Calculated properties

When the reaction MoOF3* + H2 → MoHOF2* + HF on MoOF4-reacted amorphous MoO3 (4.1 OH/nm², molybdenum native-oxide model), i.e. after O-H* + MoOF4 → O-MoOF3* + HF (simulation cell cross-section 1.46 nm²) is calculated with rev-vdW-DF2//r²SCAN+rVV10 (remark: not checked against measurements; from a constrained structure, not a true saddle; one patch of a glass that a learned potential made; the precursor's own reaction is doubtful), the transition-state energy (relative to the separated reactants) is 1.35 eV.
We ran ωB97M-V//r²SCAN+rVV10 on the reaction Ru(tmm)(CO)3 → Ru(tmm)(CO)2* + CO (Ru(tmm)(CO)3 = tricarbonyl(trimethylenemethane)ruthenium) at a full inhibitor layer of 1,3-diisopropylimidazol-2-ylidene (bound by IiPr + H* → C9H17N2*; 0.7 per nm²) on a-SiO2 slab with 4.1 surface OH per nm² (simulation cell cross-section 1.45 nm²) (remark: not checked against measurements; an unconfirmed saddle; one patch of a glass that a learned potential made; the slab has a lower form) and found that its transition-state energy (relative to the separated reactants) is 1.02 eV, its activation barrier (from the adsorbed state) is 1.74 eV and its shift of the transition-state energy by the inhibitor (inhibited less uninhibited surface, each at its best site) is 0.19 eV.
When the reaction Mn(iPr-amd)2 → Mn(iPr-amd)* + iPr-amd* (Mn(iPr-amd)2 = bis(N,N'-diisopropylacetamidinato)manganese) at a full inhibitor layer of aniline (bound by aniline → C6H6N* + ½ H2; 4.5 per nm²) on bare TiN(100) (1.78 nm² cell) is calculated with optB88-vdW//r²SCAN+rVV10 (remark: not checked against measurements; a structure isn't fully relaxed; a surface atom is drawn up, over an unknown barrier; from a constrained structure, not a true saddle), the transition-state energy (relative to the separated reactants) is 6.40 eV, the activation barrier (from the adsorbed state) is 7.39 eV and the shift of the transition-state energy by the inhibitor (inhibited less uninhibited surface, each at its best site) is 8.07 eV.
We ran optB88-vdW//r²SCAN+rVV10 on the reaction Ru(acac)2(CO)2 → Ru(acac)2(CO)* + CO* (Ru(acac)2(CO)2 = bis(acetylacetonato)dicarbonylruthenium) at a full inhibitor layer of acetylacetone (enol) (bound by Hacac → C5H7O2* + ½ H2; 2.5 per nm²) on pristine Ru(0001) (simulation cell cross-section 1.57 nm²) (remark: not checked against measurements; a higher saddle may lie on the way; from a constrained structure, not a true saddle) and found that its transition-state energy (relative to the separated reactants) is 0.37 eV, its activation barrier (from the adsorbed state) is 1.29 eV and its shift of the transition-state energy by the inhibitor (inhibited less uninhibited surface, each at its best site) is 3.24 eV.
When the reaction MoO2Cl2 → MoO2Cl* + Cl* at a full inhibitor layer of pyridine (bound by pyridine → C5H4N* + ½ H2; 4.2 per nm²) on pristine Pt(111) (simulation cell cross-section 1.67 nm²) is calculated with optB88-vdW//r²SCAN+rVV10 (remark: not checked against measurements; from a constrained structure, not a true saddle; the inhibitors move aside, over an unknown barrier; the top may be a constrained point on the way into the layer), the transition-state energy (relative to the separated reactants) is -0.09 eV and the shift of the transition-state energy by the inhibitor (inhibited less uninhibited surface, each at its best site) is 1.02 eV.
We ran r²SCAN+rVV10 on the reaction O-[C3H9Si]* + Ru(EtCp)2 → O-Ru(EtCp)* + [C3H9Si]EtCp (Ru(EtCp)2 = bis(ethylcyclopentadienyl)ruthenium) at a full inhibitor layer of (dimethylamino)trimethylsilane (bound by SiMe3(NMe2) + H* → SiC3H9* + C2H7N; 2.3 per nm²) on hydroxylated rutile SnO2(110) (4.7 terminal and 4.7 bridging OH per nm²) (simulation cell cross-section 1.29 nm²) (remark: not checked against measurements; from a constrained structure, not a true saddle; sensitive to the slab's thickness) and found that its transition-state energy (relative to the separated reactants) is 5.43 eV and its activation barrier (from the adsorbed state) is 5.94 eV.
When the reaction Hf(NMe2)4 → Hf(NMe2)3* + NMe2* (Hf(NMe2)4 = tetrakis(dimethylamido)hafnium) at a full inhibitor layer of (dimethylamino)trimethylsilane (bound by SiMe3(NMe2) + H* → SiC3H9* + C2H7N; 3.1 per nm²) on m-HfO2(-111) with surface hydroxyls present as bridging OH (2.3 nm⁻²) and terminal OH (2.3 nm⁻²) (simulation cell cross-section 1.31 nm²) is calculated with optB88-vdW//r²SCAN+rVV10 (remark: not checked against measurements; from a constrained structure, not a true saddle), the transition-state energy (relative to the separated reactants) is 3.89 eV, the activation barrier (from the adsorbed state) is 4.79 eV and the shift of the transition-state energy by the inhibitor (inhibited less uninhibited surface, each at its best site) is 5.98 eV.
When the reaction MoCl5 → MoCl4* + Cl* at a full inhibitor layer of (dimethylamino)trimethylsilane (bound by SiMe3(NMe2) → SiC5H14N* + ½ H2; 2.0 per nm²), less one molecule per cell, on bare Cu(100) (1.01 nm² cell) is calculated with optB88-vdW//r²SCAN+rVV10 (remark: not checked against measurements), the transition-state energy (relative to the separated reactants) is -3.32 eV, the activation barrier (from the adsorbed state) is 0.30 eV, the shift of the transition-state energy by the inhibitor (inhibited less uninhibited surface, each at its best site) is -0.31 eV and the reaction energy (from the separated reactants to the adsorbed products) is -3.49 eV.
We ran r²SCAN+rVV10 on the reaction O-H* + Ru(EtCp)2 → O-Ru(EtCp)* + EtCpH (Ru(EtCp)2 = bis(ethylcyclopentadienyl)ruthenium) at a full inhibitor layer of (dimethylamino)trimethylsilane (bound by SiMe3(NMe2) + H* → SiC3H9* + C2H7N; 2.8 per nm²), less one molecule per cell, on wurtzite CoO(0001) with 5.7 bridging OH per nm² (a model of cobalt's native oxide) (1.40 nm² cell) (remark: not checked against measurements) and found that its transition-state energy (relative to the separated reactants) is 1.72 eV, its activation barrier (from the adsorbed state) is 2.75 eV, its shift of the transition-state energy by the inhibitor (inhibited less uninhibited surface, each at its best site) is 0.89 eV, its reaction energy (from the separated reactants to the adsorbed products) is 0.92 eV and its reaction energy (from the separated reactants to the separated products) is 1.32 eV.
When the reaction [C6H5N]H* + InCp → [C6H5N]In* + CpH (InCp = (cyclopentadienyl)indium) at a full inhibitor layer of aniline (bound by aniline + OH* → C6H6N* + H2O; 4.5 per nm²), less one molecule per cell, on a-Al2O3 slab with 7.2 surface OH per nm² (simulation cell cross-section 1.11 nm²) is calculated with ωB97M-V//r²SCAN+rVV10 (remark: not checked against measurements; one patch of a glass that a learned potential made; the slab has a lower form), the transition-state energy (relative to the separated reactants) is 1.02 eV, the activation barrier (from the adsorbed state) is 1.52 eV, the reaction energy (from the separated reactants to the adsorbed products) is 0.24 eV and the reaction energy (from the separated reactants to the separated products) is 0.87 eV.
We ran rev-vdW-DF2//r²SCAN+rVV10 on the reaction Hf(NMe2)4 → C8H23HfN4* + H* (by C-H scission; Hf(NMe2)4 = tetrakis(dimethylamido)hafnium) at a full inhibitor layer of (dimethylamino)trimethylsilane (bound by SiMe3(NMe2) → SiC5H14N* + ½ H2; 1.9 per nm²), less one molecule per cell, on pristine Ir(111) (simulation cell cross-section 1.59 nm²) (remark: not checked against measurements) and found that its transition-state energy (relative to the separated reactants) is -1.52 eV, its activation barrier (from the adsorbed state) is 0.82 eV, its shift of the transition-state energy by the inhibitor (inhibited less uninhibited surface, each at its best site) is 1.06 eV and its reaction energy (from the separated reactants to the adsorbed products) is -2.13 eV.
We ran r²SCAN+rVV10 on the reaction HfCl4 → HfCl3* + Cl* at a full inhibitor layer of (tert-butyl)(dimethylamino)dimethylsilane (bound by SiMe2(tBu)(NMe2) → SiC8H20N* + ½ H2; 2.0 per nm²), less one molecule per cell, on pristine W(110) (simulation cell cross-section 1.48 nm²) (remark: not checked against measurements) and found that its transition-state energy (relative to the separated reactants) is -2.98 eV, its activation barrier (from the adsorbed state) is 0.43 eV, its shift of the transition-state energy by the inhibitor (inhibited less uninhibited surface, each at its best site) is 0.04 eV and its reaction energy (from the separated reactants to the adsorbed products) is -3.08 eV.